Calculated properties

* triclinic Au₁₃Cu₂ [P-1]: PBEsol theoretical band gap Eg 0.00 eV
* YFe4Si2 [P42/mnm], (100) surface, 7.0 Å film: HSE06 theoretical band gap Eg 0.00 eV
* rhombohedral Fe₃Ni [R-3m]: r2SCAN+rVV10 theoretical band gap Eg 0.00 eV
* GaBAs2 [P3m1]: PBEsol+D3(BJ) (remark: doubtful: the gap is so narrow that the bands may be crossed or inverted) theoretical band gap Eg 0.11 eV
* tetragonal Ti₂Mo₂Ru [I4/mmm]: HSE06 theoretical band gap Eg 0.00 eV
* VOs [Pm-3m]: PBEsol+DMFT theoretical band gap Eg 0.00 eV
* ScTa8 [I4/mmm]: r2SCAN+D3(BJ)+SOC theoretical band gap Eg 0.00 eV
* orthorhombic MgSc₃In(0 1 0) slab [Cmcm], 10.3 Å thick: BEEF-vdW theoretical band gap Eg 0.00 eV
* orthorhombic PbSn₃Te₂Se₂ [Cmmm]: SG4 theoretical band gap Eg 0.00 eV
* Ru2CoNi2Al5 [P4mm]: HSEsol theoretical band gap Eg 0.00 eV
* hexagonal NbV₂ [P6₃/mmc]: HSE06 theoretical band gap Eg 0.00 eV
* PdSe6I2 [P-1], sheet, 1 layer: HSE06+D3 theoretical band gap Eg 2.23 eV
* cubic Hf₆In₂S(1 1 1) slab [Fm-3m], 21.0 Å thick: HISS theoretical band gap Eg 0.00 eV
* hexagonal YScCTe [P6₃mc]: HSE06 theoretical band gap Eg 0.00 eV
* MgCoO3 [R-3]: HSE06 theoretical band gap Eg 2.40 eV
* FePd₂Cu, film with its surfaces parallel to the (100) planes, ~8 Å slab cut parallel to {110} of the tetragonal parent structure, with Ni occupying the outermost Cu sites: HISS theoretical band gap Eg 0.00 eV
* rhombohedral ordered Hg₀.₅Zn₀.₅S(11-20) slab [R3m], 5.9 Å thick: PBEsol theoretical band gap Eg 1.54 eV
* ZnSiN2 [I-42d]: HSE06 theoretical band gap Eg 4.59 eV
* tetragonal Ti₄In₂C [I4₁/amd]: HSE12s theoretical band gap Eg 0.00 eV
* orthorhombic CaBi₂O₄ [Fdd2]: HSE06 theoretical band gap Eg 2.08 eV
* Mg2C3 [C2/m], (010) surface, 7.0 Å film: N12 theoretical band gap Eg 1.61 eV
* monoclinic Hg₂MgBe₂Se₃Te₂ [Cm]: HSE06 theoretical band gap Eg 1.22 eV
* monoclinic TeSe₃O₈ [Pm]: GW (G0W0@r2SCAN) theoretical band gap Eg 5.17 eV
* LiUN2 [I41/amd], (001) surface, 5.5 Å film: r2SCAN theoretical band gap Eg 0.39 eV